1. Ni₄CoMn in Pmm2, No. 25, at a pressure of 10 GPa: rVV10 density of electronic states g(E) within roughly 0.2 eV on either side of the Fermi level 1.494 states/eV per atom, spin polarisation near the Fermi level -14.27 %, maximum local spin moment 2.461 μ_B